Computed values

At the PBE0-D3(BJ)/SMD//B3LYP-D4 with no outer waters level, the aqueous conversion of [Hg(C2H7NO)2]²⁺ (roughly seesaw, singlet, ligand bound by 2 alcohol OH and 2 amine N, protonated at coordinated alcohol O ×2) to [Hg(C2H7NO)2(H2O)2]²⁺ (seesaw, singlet, ligand bound by 2 amine N, protonated at alcohol O ×2) (balanced by liquid water; ligand, in any protonation state: ethanolamine) (remark: not checked against measurements) shows a standard Gibbs energy change at 25 °C of 25.9 kJ/mol.
At the r2SCAN-D4/SMD//B3LYP-D4 with no outer waters level, the aqueous conversion of [Fe(C9H6NO)(H2O)4]²⁺ (octahedral, sextet, ligand bound by 1 phenolic O and 1 ring N) to [Fe(C9H7NO)(OH)(H2O)4]²⁺ (octahedral, sextet, ligand bound by 1 phenolic O, protonated at ring N) (balanced by liquid water; ligand, in any protonation state: 8-hydroxyquinolinate) (remark: not checked against measurements; a ligand is largely a radical, so the oxidation state is only formal) shows a standard Gibbs energy change at 25 °C of 9.7 kJ/mol.
According to r2SCAN-D4/SMD//B3LYP-D4 with no outer waters, the aqueous conversion of [Te(C4H4O6)(OH)2] (seesaw, singlet, ligand bound by 1 alcohol O and 1 carboxyl O, protonated at alcohol O and carboxyl O) to [Te(C4H4O6)(OH)2(H2O)2] (octahedral, singlet, ligand bound by 1 alcohol O and 1 carboxyl O, protonated at alcohol O and carboxyl O) (balanced by liquid water; ligand, in any protonation state: L-tartrate) (remark: not checked against measurements) has a standard Gibbs energy change at 25 °C of 14.5 kJ/mol.
According to PBE0-D3(BJ)/SMD//B3LYP-D4 with no outer waters, the aqueous conversion of [Ni(C6H18N4)(H2O)2]²⁺ (octahedral, triplet, ligand bound by 4 amine N) to [Ni(C6H18N4)]²⁺ (square planar, singlet, ligand bound by 4 amine N) (balanced by liquid water; ligand, in any protonation state: triethylenetetramine) (remark: not checked against measurements) has a standard Gibbs energy change at 25 °C of 22.3 kJ/mol.
At the r2SCAN-D4/SMD//B3LYP-D4 with no outer waters level, the aqueous conversion of [Hf(C4H3O5)(OH)(H2O)3] (distorted capped octahedral, singlet, ligand bound by 1 alcohol O and 2 carboxyl O) to [Hf(C4H4O5)(OH)2(H2O)] (octahedral, singlet, ligand bound by 1 alcohol OH and 2 carboxyl O, protonated at coordinated alcohol O) (balanced by liquid water; ligand, in any protonation state: L-malate) (remark: not checked against measurements) shows a standard Gibbs energy change at 25 °C of -5.4 kJ/mol.
According to r2SCAN-D4/SMD//B3LYP-D4 with no outer waters, the aqueous conversion of [La(NH2OH)(OH)(H2O)6]²⁺ (square antiprismatic, singlet, ligand bound by 1 amine N, protonated at O on N) to [La(NH2O)(H2O)6]²⁺ (dodecahedral, singlet, ligand bound by 1 O on N and 1 amine N) (balanced by liquid water; ligand, in any protonation state: hydroxylamine) (remark: not checked against measurements) has a standard Gibbs energy change at 25 °C of -3.3 kJ/mol.
At the r2SCAN-D4/SMD//B3LYP-D4 with no outer waters level, the aqueous conversion of [Hf(HPO4)(H2PO4)(OH)3(H2O)]²⁻ (distorted octahedral, singlet, ligand bound by 2 phosphoryl O, protonated at phosphoryl O ×3) to [Hf(HPO4)2(OH)2]²⁻ (octahedral, singlet, ligand bound by 4 phosphoryl O, protonated at phosphoryl O ×2) (balanced by liquid water; ligand, in any protonation state: phosphate) (remark: not checked against measurements) shows a standard Gibbs energy change at 25 °C of 8.0 kJ/mol.
At the PBE0-D3(BJ)/SMD//B3LYP-D4 with no outer waters level, the aqueous conversion of [VO(C4H4O6)(OH)(H2O)2] (distorted octahedral, singlet, ligand bound by 1 alcohol O and 1 carboxyl O, protonated at alcohol O and carboxyl O) to [VO(C4H5O6)(OH)2] (tetrahedral, singlet, ligand bound by 1 alcohol O, protonated at alcohol O and carboxyl O ×2) (balanced by liquid water; ligand, in any protonation state: L-tartrate) (remark: not checked against measurements) shows a standard Gibbs energy change at 25 °C of -7.2 kJ/mol.